First-principles data

N on O's site in amorphous In-Ga-Zn oxide (In:Ga:Zn = 1:1:2), at an O site originally bonded to Zn at 1.97 Å, Zn at 2.07 Å, In at 2.13 Å, In at 2.29 Å | DFT-r2SCAN (remark: a learned potential made the glass; not checked against measurements, and a related check on crystals missed; the RPA puts such levels lower in energy; one site in one model) | (1+/1−) level's depth below the conduction band minimum: 0.93 eV
an interstitial O2 molecule in amorphous In-Zn oxide (In:Zn = 1:2), at a site beside a void where it rests at charge 0 as a triplet O2 molecule, with O bonded to no metal, and O bonded to Zn at 2.34 Å, Zn at 2.44 Å | DFT-r2SCAN (remark: a learned potential made the glass; not checked against measurements, and a related check on crystals missed; one site in one model; includes a lasting rearrangement of the glass) | (0/1−) level's depth below the conduction band minimum: 0.22 eV
substitutional F on the O site in amorphous In-Zn-O (In:Zn = 1:3), at an O site originally bonded to Zn at 1.93 Å, Zn at 1.96 Å, In at 2.17 Å, Zn at 2.19 Å | HISS (remark: a learned potential made the glass; not checked against measurements; one site in one model) | (1+/1−) level's depth below the conduction band minimum: -0.68 eV
interstitial oxygen in amorphous indium gallium zinc oxide (In:Ga:Zn = 2:3:1), at a site where it rests at charge 0 as a peroxide ion, with O bonded to Ga at 1.91 Å, In at 2.13 Å, and O bonded to Zn at 2.05 Å, In at 2.25 Å, In at 2.62 Å | DD-PBE0 (remark: a learned potential made the glass; not checked against measurements, and a related check on crystals missed; one site in one model) | (0/2−) level's depth below the conduction band minimum: 1.47 eV | (0/2−) level relative to the valence band maximum: 2.07 eV
interstitial hydrogen in amorphous indium gallium zinc oxide (In:Ga:Zn = 3:1:2), 168-atom sample no. 2 | DFT-r2SCAN (remark: a learned potential made the glass; not checked against measurements; the RPA puts such levels lower in energy) | +1/-1 charge-state transition level measured downward from the CBM (each charge at its preferred site, non-hydride configurations excluded at -1): -1.24 eV | thermodynamic (+1/-1) level measured downwards from the conduction band minimum, with the site optimized separately for each charge state: -1.08 eV
interstitial O in a-InGaZnO₄ at a reduced density of 5.53 g/cm³, at a site where it rests at charge 0 as a peroxide ion, with O bonded to Ga at 1.91 Å, Zn at 2.02 Å, and O bonded to Zn at 1.90 Å, In at 2.20 Å | DD-PBE0 (remark: a learned potential made the glass; not checked against measurements, and a related check on crystals missed; one site in one model) | (0/2−) level's depth below the conduction band minimum: 1.66 eV | (0/2−) level relative to the valence band maximum: 2.06 eV
substitutional F on the O site in amorphous Ga-Zn-O (Ga:Zn = 2:1), at an O site originally bonded to Ga at 1.85 Å, Ga at 1.90 Å, Ga at 1.90 Å | HSE06 (relaxed in HSE06) (remark: a learned potential made the glass; not checked against measurements; one site in one model) | (1+/1−) level's depth below the conduction band minimum: -0.06 eV
interstitial O in amorphous In-Ga-Zn oxide (In:Ga:Zn = 3:2:1), at a site where it rests at charge 0 as a peroxide ion, with O bonded to In at 2.13 Å, In at 2.27 Å, and O bonded to In at 2.23 Å, In at 2.25 Å, In at 2.34 Å | HISS (remark: a learned potential made the glass; not checked against measurements, and a related check on crystals missed; a single hole may be bound too weakly; one site in one model) | (0/1−) level's depth below the conduction band minimum: 0.97 eV | (1−/2−) level's depth below the conduction band minimum: 1.90 eV | (0/1−) level relative to the valence band maximum: 2.43 eV | (1−/2−) level relative to the valence band maximum: 1.50 eV
interstitial oxygen in amorphous indium gallium zinc oxide (In:Ga:Zn = 2:1:1), at a site where it rests at charge 0 as a peroxide ion, with O bonded to Ga at 2.05 Å, In at 2.49 Å, In at 2.60 Å, and O bonded to In at 2.15 Å, In at 2.21 Å | HSE06 (relaxed in HSE06) (remark: a learned potential made the glass; not checked against measurements, and a related check on crystals missed; one site in one model; includes a lasting rearrangement of the glass) | (0/1−) level's depth below the conduction band minimum: 0.07 eV | (0/2−) level relative to the valence band maximum: 1.63 eV | (0/1−) level relative to the valence band maximum: 2.35 eV
substitutional N on the O site in amorphous In-Ga-O (In:Ga = 2:1), at an O site originally bonded to Ga at 1.92 Å, Ga at 1.94 Å, In at 2.06 Å | DFT-r2SCAN (remark: a learned potential made the glass; not checked against measurements, and a related check on crystals missed; a single hole may be bound too weakly; one site in one model; in a larger cell the conduction band may take its electrons) | (0/1−) level's depth below the conduction band minimum: -0.07 eV | (0/1−) level relative to the valence band maximum: 1.49 eV
H interstitial in an amorphous Ga-Zn mixed oxide (Ga:Zn = 1:1 by moles of metal), 162-atom sample no. 7 | DFT-HSE06 (remark: a learned potential made the glass; not checked against measurements; the RPA puts such levels lower in energy) | +1/-1 charge-state transition level measured downward from the CBM (each charge at its preferred site, non-hydride configurations excluded at -1): -0.22 eV | thermodynamic (+1/-1) level measured downwards from the conduction band minimum, with the site optimized separately for each charge state: -0.22 eV
interstitial O in amorphous In-Ga-Zn oxide (In:Ga:Zn = 1:2:1), at a site where it rests at charge 0 as a peroxide ion, with O bonded to In at 2.14 Å, In at 2.20 Å, and O bonded to Zn at 2.01 Å, Zn at 2.21 Å, In at 2.25 Å | HSE06 (relaxed in HSE06) (remark: a learned potential made the glass; not checked against measurements, and a related check on crystals missed; the RPA puts such levels lower in energy; one site in one model) | (0/2−) level's depth below the conduction band minimum: 0.80 eV